Relaxed structures from a DFT study of interstitial O near the interface of Hf0.5Zr0.5O2/SiO2 on Si(001)

They can include metastable forms and reference structures, such as a clean host or a free molecule. Learned potentials proposed many of the starting structures, and made any amorphous part.

A periodic cell (H4Hf17O131Si122Zr16, charge -2), relaxed in r2SCAN:
290
Lattice="10.8885 0 0 0 10.8885 0 1.0861 -0.355 38.0228" pbc="T T T"
O 2.891 2.729 0.195
O 8.345 8.119 0.219
Si 9.508 9.256 0.235
Si 4.074 3.853 0.281
Si 1.632 1.723 0.427
Si 2.045 7.036 0.353
Si 4.14 9.388 0.418
Si 7.25 6.947 0.47
Si 7.559 1.797 0.55
Si 9.229 3.582 0.597
Si 0.281 8.137 1.53
Si 2.867 0.049 1.627
Si 5.719 2.778 1.646
Si 8.531 0.017 1.698
Si 3.068 5.464 1.717
Si 5.674 8.179 1.724
Si 8.351 5.38 1.803
Si 0.138 2.762 1.859
Si 4.312 1.382 2.98
Si 9.822 6.798 2.999
Si 1.559 9.525 2.999
Si 7.07 9.571 3.03
Si 1.596 4.162 3.071
Si 4.375 6.808 3.126
Si 9.812 1.295 3.195
Si 6.96 4.102 3.16
Si 5.666 0.025 4.383
Si 2.962 2.743 4.38
Si 8.379 2.707 4.448
Si 0.248 5.493 4.446
Si 2.943 8.191 4.391
Si 8.434 8.172 4.368
Si 5.676 5.47 4.535
Si 0.286 10.837 4.495
Si 1.633 1.379 5.793
Si 7.007 1.366 5.792
Si 4.278 4.091 5.811
Si 9.761 4.098 5.784
Si 7.084 6.844 5.809
Si 1.596 6.852 5.793
Si 9.759 9.505 5.803
Si 4.313 9.55 5.769
Si 8.386 0.005 7.129
Si 0.239 2.735 7.144
Si 5.686 8.198 7.149
Si 2.976 0.027 7.169
Si 5.66 2.737 7.15
Si 2.934 5.479 7.151
Si 8.417 5.458 7.173
Si 0.228 8.167 7.175
Si 4.33 1.395 8.54
Si 9.736 1.374 8.496
Si 1.58 4.125 8.511
Si 7.019 4.095 8.514
Si 4.314 6.823 8.511
Si 1.588 9.543 8.514
Si 7.045 9.559 8.522
Si 9.762 6.819 8.554
Si 5.707 0.042 9.888
Si 11.075 -0.006 9.854
Si 8.366 2.723 9.876
Si 2.968 2.796 9.864
Si 5.666 5.458 9.882
Si 11.112 5.453 9.907
Si 2.964 8.196 9.877
Si 8.384 8.191 9.899
Si 1.569 1.4 11.111
Si 9.696 4.1 11.231
Si 1.595 6.836 11.241
Si 7.002 6.832 11.248
Si 4.359 9.563 11.222
Si 7.036 1.379 11.313
Si 4.33 4.122 11.3
Si 9.718 9.554 11.293
Si 2.974 0.108 12.445
Si 11.067 2.673 12.483
Si 2.976 5.535 12.633
Si 8.347 5.481 12.612
Si 5.684 8.206 12.647
Si 11.116 8.186 12.608
Si 8.336 -0.019 12.724
Si 5.688 2.751 12.695
Si 1.54 4.07 13.751
Si 1.667 9.624 13.78
Si 4.282 1.345 13.979
Si 9.773 1.345 13.979
Si 9.732 6.842 13.973
Si 7.014 4.151 14.073
Si 4.257 6.956 14.069
Si 6.997 9.502 14.176
Si 2.621 2.549 15.129
Si 10.948 5.216 15.116
Si 0.548 0.192 15.206
Si 8.72 2.995 15.251
Si 3.274 8.8 15.269
Si 5.097 10.425 15.276
Si 5.836 5.802 15.35
Si 8.233 7.884 15.502
O 1.56 1.405 15.598
O 9.858 4.104 15.686
O 7.055 6.794 15.803
H 0.87 5.846 16.178
O 2.997 3.321 16.493
O 8.153 2.25 16.577
O 11.222 10.284 16.613
H 5.393 -0.038 16.673
O 5.028 5.462 16.715
O 2.489 8.68 16.724
O 8.905 8.21 16.955
Si 1.305 9.41 17.613
O 6.431 3.663 17.864
O 9.979 6.011 17.905
Si 2.506 3.424 18.049
Si 7.807 2.822 18.073
O 0.999 4.067 18.103
Si 5.245 4.728 18.147
Si 9.76 7.59 18.224
O 11.219 8.3 18.258
O 9.165 3.607 18.515
O 2.534 1.968 18.708
O 3.768 4.266 18.66
Si 10.44 4.635 18.679
O 2.033 10.305 18.732
O 7.351 1.631 19.021
O 5.861 5.7 19.272
O 8.964 7.827 19.624
Si 2.025 0.766 19.675
O 11.386 1.09 20.048
O 6.505 10.19 19.96
O 10.664 5.021 20.202
Si 7.432 0.618 20.285
O 9.01 0.257 20.393
Si 6.273 5.348 20.815
O 2.923 0.633 20.992
Si 10.193 1.084 21.136
O 7.725 4.734 21.082
Si 9.15 8.13 21.234
O 5.176 4.288 21.398
Hf 5.897 8.94 21.353
O 9.806 2.606 21.516
O 6.232 6.813 21.512
O 10.346 9.102 21.51
O 7.033 1.27 21.686
O 3.153 5.871 21.671
Zr 9.647 4.539 21.823
O 4.051 8.343 21.939
O 7.79 8.71 22.014
O 9.278 6.739 22.102
O 2.76 3.251 22.209
Si 3.805 4.48 22.208
O 1.461 7.806 22.201
Si 2.921 7.287 22.418
O 10.637 0.477 22.572
O 5.299 10.377 22.617
Hf 3.123 1.17 22.929
O 11.227 4.897 23.134
Zr 11.456 9.368 23.167
Zr 7.52 6.696 23.342
O 2.478 10.096 23.417
O 4.879 2.059 23.457
Hf 6.478 0.951 23.578
O 1.45 1.889 23.779
O 3.778 4.747 23.839
O 6.393 5.076 23.843
O 8.794 4.911 23.919
O 8.409 2.038 24.061
O 3.262 7.303 24.094
O 5.805 7.658 24.124
Hf 1.777 3.905 24.159
Zr 4.364 9.276 24.202
Hf 10.389 1.486 24.472
O 11.396 7.891 24.686
Zr 10.39 6.06 24.754
O 8.652 7.423 24.841
O 10.43 10.385 24.79
O 6.187 10.194 24.878
Zr 7.423 3.646 25.024
Hf 4.963 5.971 25.04
O 3.68 0.573 25.192
O 11.002 3.25 25.396
O 1.379 5.607 25.445
O 6.45 1.746 25.607
O 2.721 3.304 25.853
O 5.517 4.113 26.001
Hf 2.085 7.448 26
O 3.603 8.924 26.071
Zr 4.451 2.292 26.301
O 1.017 0.815 26.43
O 6.668 6.236 26.392
O 8.502 9.56 26.528
O 3.725 6.187 26.61
O 9.534 1.338 26.706
O 9.793 6.007 26.676
Hf 10.314 10.319 26.825
Zr 6.742 10.626 26.764
Zr 2.77 -0.204 26.943
O 7.975 3.717 26.933
Hf 8.231 7.518 26.852
O 1.154 9.178 26.942
Hf 1.183 2.757 27.17
O 4.986 0.488 27.524
O 2.925 1.692 27.666
O 6.468 8.727 27.659
Zr 6.461 4.818 27.928
O 1.799 7.003 28.093
O 10.421 3.823 28.216
O 9.879 7.944 28.156
O 7.424 0.922 28.341
Hf 8.9 2.42 28.302
O 5.041 3.219 28.296
O 2.24 4.04 28.437
Zr 3.255 5.741 28.597
O 8.032 6.047 28.618
Hf 9.969 5.785 28.774
O 5.243 6.3 28.935
O 2.653 9.771 28.943
O 10.555 10.438 28.924
Zr 11.613 8.56 29.046
Zr 5.737 1.577 29.328
O 1.023 1.886 29.439
O 7.349 3.349 29.429
Hf 5.823 8.258 29.475
O 5.454 10.325 29.907
O 3.849 1.385 30.144
Hf 2.539 2.937 30.158
O 11.075 6.888 30.194
O 9.322 1.866 30.295
O 3.124 5.101 30.507
O 7.449 8.141 30.463
Hf 3.557 10.263 30.586
Zr 10.926 0.547 30.658
O 9.593 4.62 30.789
O 4.324 8.306 30.901
O 11.757 9.335 30.983
O 5.905 2.481 31.35
Zr 7.976 3.206 31.402
O 1.149 3.661 31.589
O 2.013 0.763 31.744
Si 10.663 4.429 31.965
Si 7.771 8.374 32.02
O 7.165 4.926 32.149
O 3.53 3.283 32.167
Hf 11.198 7.786 32.182
O 9.209 7.787 32.342
O 9.958 0.142 32.412
O 2.407 7.164 32.373
O 7.554 9.931 32.382
Zr 2.566 5.11 32.509
Si 4.885 2.549 32.609
O 7.857 1.698 32.719
O 11.279 5.728 32.691
O 6.542 7.582 32.844
O 3.331 9.789 32.803
Si 8.469 0.241 33.002
O 4.802 5.9 33.043
Hf 4.108 7.889 32.982
Si 2.844 0.424 33.102
O 4.344 1.096 33.11
O 9.907 3.5 33.112
Si 6.445 5.918 33.16
O 5.48 3.317 33.941
O 11.258 8.671 33.995
O 2.02 0.708 34.443
O 2.498 5.16 34.511
O 8.286 0.047 34.634
O 7.253 5.822 34.589
Si 10.07 3.399 34.759
O 3.49 7.589 34.89
O 11.579 2.838 35.173
O 8.871 2.491 35.333
O 9.713 4.875 35.32
O 9.332 7.433 35.356
Si 10.832 8.106 35.42
Si 2.022 1.911 35.528
O 3.541 2.522 35.474
Si 5.161 2.797 35.452
Si 8.564 6.02 35.526
Si 2.517 6.432 35.495
Si 7.869 1.243 35.624
O 6.262 1.589 35.641
O 11.902 6.966 35.841
O 5.477 3.808 36.713
O 10.863 9.203 36.673
O 1.91 1.245 37.018
O 2.943 5.877 36.985
O 7.96 5.943 37.049
O 8.218 0.786 37.138
H 5.872 9.617 37.237
H 10.81 3.668 37.302
O 4.135 7.907 37.976

A periodic cell (H4Hf17O131Si122Zr16, charge -2), relaxed in r2SCAN:
290
Lattice="10.8885 0 0 0 10.8885 0 1.0861 -0.355 38.0228" pbc="T T T"
O 2.848 2.734 0.187
O 8.307 8.117 0.236
Si 9.46 9.264 0.248
Si 4.028 3.861 0.281
Si 2.005 7.045 0.348
Si 1.586 1.729 0.42
Si 4.106 9.392 0.411
Si 7.509 1.796 0.547
Si 7.198 6.962 0.5
Si 9.185 3.583 0.593
Si 0.248 8.15 1.527
Si 2.832 0.056 1.614
Si 5.681 2.791 1.643
Si 8.492 0.028 1.703
Si 3.03 5.475 1.714
Si 5.634 8.201 1.742
Si 8.316 5.385 1.801
Si 0.099 2.772 1.854
Si 4.279 1.389 2.97
Si 9.793 6.805 2.992
Si 1.532 9.535 2.992
Si 7.039 9.586 3.038
Si 1.562 4.171 3.064
Si 4.34 6.815 3.127
Si 9.782 1.305 3.193
Si 6.93 4.108 3.159
Si 5.638 0.042 4.38
Si 8.353 2.718 4.444
Si 2.935 2.755 4.369
Si 0.222 5.505 4.439
Si 2.916 8.203 4.388
Si 8.411 8.182 4.362
Si 0.263 -0.039 4.488
Si 5.651 5.482 4.53
Si 1.613 1.39 5.783
Si 6.985 1.378 5.787
Si 4.255 4.099 5.8
Si 9.74 4.109 5.775
Si 1.573 6.862 5.785
Si 7.064 6.855 5.801
Si 9.741 9.515 5.794
Si 4.292 9.561 5.762
Si 8.371 0.017 7.118
Si 0.224 2.749 7.133
Si 5.642 2.752 7.139
Si 2.92 5.493 7.138
Si 5.672 8.213 7.139
Si 2.96 0.042 7.159
Si 8.401 5.472 7.164
Si 0.213 8.181 7.165
Si 4.322 1.403 8.529
Si 9.726 1.386 8.481
Si 1.571 4.139 8.497
Si 7.004 4.108 8.498
Si 4.304 6.835 8.498
Si 9.752 6.831 8.542
Si 1.578 9.556 8.499
Si 7.038 9.569 8.511
Si 11.068 0.006 9.835
Si 2.966 2.813 9.845
Si 5.707 0.053 9.876
Si 8.355 2.738 9.854
Si 5.662 5.476 9.869
Si 11.109 5.471 9.893
Si 2.963 8.215 9.861
Si 8.379 8.202 9.889
Si 1.57 1.411 11.081
Si 9.684 4.12 11.202
Si 7.002 6.844 11.241
Si 1.596 6.859 11.223
Si 4.368 9.568 11.21
Si 7.04 1.39 11.296
Si 4.331 4.138 11.281
Si 9.718 9.566 11.279
Si 2.984 0.125 12.412
Si 11.056 2.686 12.431
Si 8.355 5.498 12.604
Si 2.983 5.561 12.607
Si 5.698 8.216 12.65
Si 11.124 8.208 12.597
Si 8.342 -0.007 12.71
Si 5.699 2.769 12.67
Si 1.522 4.093 13.678
Si 1.69 9.644 13.755
Si 4.295 1.36 13.941
Si 9.796 1.356 13.945
Si 9.744 6.862 13.966
Si 7.034 4.151 14.058
Si 4.277 6.951 14.068
Si 7.021 9.517 14.18
Si 2.631 2.597 15.038
Si 10.955 5.22 15.086
Si 0.586 0.228 15.175
Si 8.742 2.987 15.231
Si 3.304 8.815 15.232
Si 5.872 5.797 15.344
Si 5.112 10.449 15.252
Si 8.267 7.897 15.524
O 1.582 1.46 15.561
O 9.864 4.114 15.668
O 7.083 6.805 15.777
H 0.871 5.847 16.154
O 3.021 3.495 16.325
O 8.208 2.203 16.55
O 11.251 10.306 16.575
H 5.387 -0.008 16.651
O 5.129 5.433 16.732
O 2.524 8.698 16.686
O 8.922 8.174 17
Si 1.334 9.419 17.565
Si 2.566 3.471 17.892
O 6.479 3.556 17.863
O 1.061 4.097 18.033
O 10.019 5.997 17.992
Si 7.878 2.75 18.06
Si 5.33 4.663 18.145
O 11.274 8.29 18.205
O 2.582 1.934 18.328
Si 9.816 7.587 18.263
O 9.237 3.551 18.476
O 3.83 4.215 18.607
Si 10.502 4.583 18.665
O 2.028 10.318 18.698
O 7.492 1.553 19.032
O 5.967 5.596 19.282
Si 2.131 0.874 19.461
O 9.12 7.868 19.702
O 0.628 1.328 19.888
O 6.718 10.101 20.008
O 10.758 4.819 20.217
Si 7.6 0.552 20.31
O 9.211 0.269 20.406
O 3.143 0.889 20.683
Si 6.42 5.259 20.819
O 7.853 4.561 21.025
Si 10.449 1.063 21.062
Si 9.282 8.092 21.334
O 5.299 4.244 21.44
Hf 6.021 8.875 21.406
O 6.445 6.732 21.48
O 3.25 5.831 21.618
O 4.168 8.241 21.613
O 7.179 1.202 21.707
O 10.431 9.034 21.776
O 10.033 2.452 21.857
Zr 9.735 4.523 21.859
O 2.84 3.281 22.127
O 9.359 6.631 22.092
O 7.916 8.643 22.109
Si 3.901 4.475 22.193
O 1.617 7.811 22.201
Si 3.084 7.277 22.305
O 11.131 0.374 22.354
O 5.422 10.319 22.649
Hf 3.261 1.238 22.658
O 2.79 10.206 22.891
O 11.308 4.783 23.182
Zr 0.917 9.374 23.263
Zr 7.604 6.747 23.376
O 4.96 2.037 23.526
Hf 6.579 0.893 23.601
O 1.668 1.895 23.747
O 3.851 4.705 23.841
O 6.46 5.126 23.83
Hf 10.478 1.64 23.938
O 8.854 4.876 23.935
O 8.426 2.031 24.039
O 3.419 7.271 23.991
O 5.882 7.723 23.998
Hf 1.918 3.886 24.224
Zr 4.321 9.363 24.27
O 11.356 7.757 24.661
O 10.6 -0.137 24.791
Zr 10.426 5.986 24.834
O 8.703 7.432 24.906
O 6.312 10.177 24.937
Zr 7.473 3.653 25.005
Hf 5.034 6.058 24.991
O 2.282 9.368 25.02
O 3.854 0.428 25.183
O 11.008 3.127 25.306
O 1.42 5.522 25.5
O 6.548 1.725 25.605
O 5.579 4.111 25.893
Hf 2.143 7.459 25.929
O 2.71 3.05 25.963
Zr 4.575 2.258 26.078
O 4.082 8.663 26.347
O 6.658 6.312 26.387
O 3.718 6.02 26.522
O 8.631 9.714 26.605
O 9.785 5.994 26.742
Zr 2.952 10.333 26.829
Hf 10.485 10.49 26.815
Zr 6.746 10.558 26.826
O 7.964 3.737 26.941
Hf 8.288 7.568 26.891
O 1.451 0.799 26.951
O 1.079 9.066 27.046
O 9.928 1.519 27.117
Hf 0.912 2.717 27.175
O 4.784 0.656 27.478
O 6.607 8.729 27.732
Zr 6.413 4.859 27.856
O 4.959 3.247 28.138
O 1.816 6.912 28.082
O 7.336 1.041 28.255
O 10.372 3.904 28.31
O 9.813 7.866 28.294
Hf 8.832 2.515 28.43
O 2.242 3.74 28.398
Zr 3.188 5.545 28.461
O 7.934 6.049 28.632
Hf 9.876 5.825 28.878
O 5.113 6.28 28.907
O 2.686 9.674 28.939
O 10.514 10.35 28.958
Zr 11.609 8.507 29.069
Zr 5.63 1.686 29.271
Hf 5.703 8.211 29.444
O 0.885 1.855 29.477
O 7.199 3.403 29.474
O 5.38 10.369 29.788
O 3.708 1.44 29.982
Hf 2.351 2.921 30.273
O 11.068 6.864 30.262
O 9.197 1.889 30.364
O 2.934 5.039 30.444
O 7.268 8.071 30.512
Hf 3.527 10.298 30.555
Zr 10.826 0.491 30.657
O 9.472 4.653 30.857
O 4.327 8.38 30.964
O 11.73 9.349 31.006
O 5.778 2.492 31.343
Zr 7.846 3.223 31.453
O 1.951 0.829 31.713
O 1.008 3.682 31.698
Si 10.532 4.475 32.049
Si 7.649 8.383 32.04
O 3.431 3.313 32.209
O 7.054 4.947 32.189
Hf 11.113 7.822 32.203
O 9.118 7.846 32.319
O 9.836 0.121 32.416
O 2.338 7.191 32.361
O 7.42 9.948 32.365
Zr 2.465 5.155 32.502
Si 4.789 2.572 32.623
O 7.733 1.703 32.753
O 11.166 5.776 32.757
O 3.213 9.813 32.796
O 6.461 7.604 32.932
Si 8.349 0.24 33.007
Hf 4.027 7.93 33.006
Si 2.75 0.449 33.085
O 4.259 1.102 33.084
O 4.703 5.927 33.055
O 9.762 3.543 33.177
Si 6.344 5.938 33.207
O 5.408 3.32 33.951
O 11.179 8.683 34.023
O 1.926 0.748 34.422
O 2.409 5.182 34.505
O 8.177 0.034 34.639
O 7.158 5.812 34.631
Si 9.968 3.407 34.813
O 3.39 7.616 34.907
O 11.488 2.853 35.197
O 8.784 2.473 35.374
O 9.611 4.872 35.401
O 9.246 7.435 35.368
Si 10.747 8.108 35.441
Si 1.942 1.931 35.529
O 3.462 2.54 35.472
Si 5.085 2.804 35.463
Si 2.429 6.444 35.503
Si 7.776 1.226 35.642
Si 8.469 6.029 35.566
O 6.17 1.584 35.658
O 11.813 6.964 35.864
O 5.417 3.822 36.711
O 10.789 9.214 36.683
O 1.856 1.249 37.014
O 2.878 5.885 36.984
O 7.859 5.977 37.085
O 8.131 0.762 37.154
H 5.845 9.612 37.23
H 10.781 3.676 37.307
O 4.109 7.903 37.968

A periodic cell (H4Hf17O131Si122Zr16), relaxed in r2SCAN:
290
Lattice="10.8885 0 0 0 10.8885 0 1.0861 -0.355 38.0228" pbc="T T T"
O 2.85 2.747 0.145
O 8.315 8.129 0.194
Si 4.029 3.873 0.288
Si 9.458 9.286 0.255
Si 1.589 1.75 0.421
Si 2.004 7.067 0.385
Si 4.104 9.405 0.418
Si 7.199 6.986 0.494
Si 7.508 1.814 0.568
Si 9.182 3.594 0.601
Si 0.24 8.169 1.541
Si 2.827 0.07 1.614
Si 8.485 0.037 1.713
Si 5.673 2.8 1.653
Si 3.03 5.481 1.726
Si 5.634 8.213 1.742
Si 8.31 5.402 1.795
Si 0.1 2.784 1.856
Si 4.272 1.397 2.977
Si 9.785 6.813 2.997
Si 1.53 9.55 2.999
Si 7.035 9.591 3.046
Si 1.56 4.176 3.073
Si 4.345 6.822 3.131
Si 9.784 1.312 3.195
Si 6.928 4.121 3.159
Si 5.631 0.046 4.385
Si 8.35 2.724 4.442
Si 2.929 2.757 4.378
Si 0.215 5.51 4.443
Si 2.913 8.208 4.388
Si 8.405 8.185 4.37
Si 0.259 -0.033 4.495
Si 5.648 5.486 4.537
Si 1.608 1.391 5.792
Si 6.982 1.381 5.786
Si 4.252 4.1 5.804
Si 9.734 4.11 5.778
Si 1.57 6.865 5.786
Si 7.06 6.855 5.808
Si 9.737 9.517 5.798
Si 4.287 9.561 5.766
Si 8.364 0.016 7.119
Si 0.216 2.748 7.137
Si 5.637 2.749 7.142
Si 2.913 5.492 7.139
Si 5.664 8.21 7.142
Si 2.953 0.037 7.164
Si 8.395 5.469 7.168
Si 0.207 8.179 7.167
Si 4.316 1.397 8.53
Si 9.718 1.381 8.483
Si 1.564 4.135 8.497
Si 6.998 4.102 8.502
Si 4.297 6.829 8.5
Si 9.747 6.827 8.543
Si 1.572 9.548 8.505
Si 7.031 9.565 8.511
Si 11.057 -0.003 9.838
Si 2.957 2.804 9.843
Si 5.699 0.043 9.876
Si 8.346 2.728 9.859
Si 5.652 5.466 9.872
Si 11.101 5.463 9.893
Si 2.953 8.201 9.865
Si 8.37 8.195 9.887
Si 1.562 1.401 11.079
Si 9.679 4.109 11.203
Si 1.586 6.843 11.228
Si 6.995 6.834 11.238
Si 4.361 9.554 11.208
Si 7.03 1.377 11.299
Si 4.32 4.123 11.282
Si 9.707 9.555 11.28
Si 2.975 0.112 12.405
Si 11.051 2.674 12.434
Si 2.967 5.534 12.612
Si 8.346 5.484 12.6
Si 5.688 8.199 12.648
Si 11.11 8.193 12.595
Si 8.33 -0.021 12.712
Si 5.683 2.749 12.672
Si 1.516 4.064 13.703
Si 1.68 9.63 13.745
Si 4.282 1.334 13.945
Si 9.786 1.345 13.942
Si 9.737 6.841 13.967
Si 7.022 4.134 14.051
Si 4.264 6.925 14.059
Si 7.006 9.501 14.18
Si 2.617 2.551 15.055
Si 10.94 5.196 15.094
Si 0.571 0.208 15.163
Si 8.732 2.979 15.223
Si 3.286 8.781 15.213
Si 5.861 5.777 15.335
Si 5.091 10.419 15.255
Si 8.245 7.871 15.506
O 1.573 1.42 15.621
O 9.849 4.097 15.708
O 7.064 6.785 15.79
H 0.849 5.815 16.176
O 3.034 3.429 16.363
O 8.184 2.202 16.555
O 11.201 10.251 16.552
H 5.356 -0.041 16.66
O 5.137 5.41 16.748
O 2.484 8.633 16.669
O 8.893 8.122 17.008
Si 1.287 9.357 17.513
Si 2.588 3.428 17.917
O 6.478 3.546 17.949
O 10.012 5.938 18.023
Si 7.869 2.722 18.057
O 1.066 4.012 18.087
Si 5.321 4.656 18.155
Si 9.791 7.532 18.239
O 11.238 8.253 18.227
O 2.683 1.908 18.43
O 9.234 3.485 18.539
O 3.823 4.218 18.641
Si 10.502 4.522 18.666
O 1.981 10.266 18.654
O 7.478 1.509 19.029
O 5.937 5.587 19.329
Si 2.141 0.783 19.431
O 9.076 7.79 19.701
O 0.685 1.319 19.918
O 6.731 10.046 19.993
O 10.742 4.772 20.238
Si 7.63 0.499 20.271
O 9.246 0.237 20.368
O 3.141 0.608 20.687
Si 6.388 5.215 20.843
Si 10.465 1.048 21.036
O 7.83 4.546 21.105
Si 9.243 8.031 21.305
Hf 6.02 8.815 21.35
O 5.278 4.187 21.476
O 6.426 6.689 21.533
O 7.233 1.097 21.709
O 4.186 8.152 21.749
O 10.39 9.004 21.726
Zr 9.732 4.459 21.849
O 3.179 5.709 21.751
O 10.036 2.401 21.881
O 9.376 6.611 22.138
O 7.88 8.602 22.1
O 2.906 3.052 22.214
Si 3.883 4.337 22.247
O 1.588 7.762 22.206
O 11.135 0.334 22.334
Si 3.045 7.195 22.381
Hf 3.507 0.916 22.574
O 5.334 10.359 22.587
O 11.324 4.762 23.178
Zr 0.783 9.325 23.207
O 2.786 9.971 23.182
Zr 7.611 6.66 23.391
Hf 6.713 0.819 23.615
O 5.051 1.947 23.594
O 1.929 1.644 23.756
O 3.859 4.552 23.91
O 6.472 5.027 23.857
Hf 10.41 1.457 23.964
O 8.423 2.034 24.038
O 8.877 4.893 23.986
O 3.396 7.213 24.052
O 5.895 7.627 24.083
Hf 1.865 3.816 24.247
Zr 4.49 9.221 24.249
O 1.323 0.644 24.603
O 11.529 7.861 24.718
Zr 10.454 6.062 24.753
O 10.127 10.526 24.768
O 8.747 7.48 24.865
O 6.408 10.098 24.88
Hf 5.042 5.928 25.023
Zr 7.523 3.632 25.073
O 3.917 0.24 25.178
O 11.08 2.981 25.223
O 1.424 5.455 25.471
O 6.619 1.644 25.622
Zr 4.571 2.194 25.748
O 2.708 2.963 25.972
O 5.594 4.012 25.978
Hf 2.161 7.309 26.081
O 3.686 8.733 26.101
O 6.707 6.267 26.361
O 3.771 6.019 26.56
O 9.827 5.984 26.637
O 8.589 9.7 26.791
Hf 10.486 10.443 26.817
Zr 6.802 10.633 26.836
Hf 8.311 7.559 26.864
O 1.247 9.142 26.906
O 8 3.746 26.978
Zr 3.026 10.48 26.995
O 9.932 1.477 27.085
O 1.47 0.768 27.175
Hf 0.931 2.696 27.216
O 4.713 0.923 27.442
O 6.379 8.798 27.601
Zr 6.494 4.919 27.961
O 1.88 6.855 28.091
O 9.979 7.871 28.115
O 10.394 3.906 28.247
O 7.284 1.12 28.27
O 2.231 3.736 28.405
Hf 8.87 2.493 28.463
O 4.891 3.677 28.524
Zr 3.36 5.443 28.569
O 8.045 6.158 28.599
Hf 9.982 5.844 28.83
O 5.205 6.397 28.93
O 2.81 9.646 28.938
O 10.567 10.314 28.937
Zr 11.707 8.514 29.047
Zr 5.588 1.868 29.282
O 0.847 1.893 29.499
O 7.291 3.467 29.473
Hf 5.726 8.341 29.462
O 5.385 10.484 29.758
O 3.696 1.493 29.969
O 11.089 6.926 30.209
Hf 2.324 2.95 30.309
O 9.212 1.863 30.362
O 7.358 8.217 30.426
O 2.875 5.093 30.456
Hf 3.569 10.354 30.608
Zr 10.852 0.474 30.673
O 9.553 4.67 30.804
O 4.39 8.471 30.991
O 0.935 9.368 30.968
O 5.826 2.514 31.337
Zr 7.907 3.246 31.493
O 1.957 0.863 31.702
O 1.039 3.692 31.77
Si 10.562 4.517 32.048
Si 7.7 8.424 31.992
O 3.487 3.371 32.163
O 7.07 4.964 32.15
O 9.169 7.879 32.248
Hf 11.161 7.871 32.221
O 9.865 0.113 32.404
O 2.386 7.22 32.358
O 7.449 9.97 32.374
Si 4.821 2.604 32.616
Zr 2.503 5.184 32.572
O 7.779 1.716 32.743
O 11.2 5.831 32.725
O 6.506 7.613 32.836
O 3.208 9.846 32.796
Si 8.38 0.251 33.026
O 4.263 1.125 33.012
Hf 4.053 7.964 33.049
Si 2.749 0.484 33.093
O 4.729 5.964 33.052
O 9.736 3.61 33.152
Si 6.378 5.965 33.179
O 5.43 3.338 33.941
O 11.188 8.728 34.011
O 1.921 0.786 34.413
O 2.421 5.225 34.533
O 8.213 0.062 34.646
O 7.186 5.853 34.592
Si 9.967 3.448 34.811
O 3.406 7.642 34.913
O 11.494 2.894 35.15
O 8.778 2.511 35.339
O 9.253 7.48 35.324
O 3.47 2.568 35.421
O 9.626 4.92 35.376
Si 10.745 8.16 35.446
Si 1.944 1.972 35.53
Si 5.098 2.824 35.469
Si 2.434 6.487 35.546
O 6.179 1.594 35.626
Si 8.481 6.074 35.56
Si 7.789 1.254 35.653
O 11.814 7.009 35.835
O 5.428 3.838 36.705
O 10.793 9.253 36.68
O 1.855 1.29 37
O 2.865 5.915 37.006
O 7.86 6.016 37.061
O 8.146 0.8 37.153
H 5.838 9.62 37.228
H 10.758 3.661 37.297
O 4.107 7.914 37.968
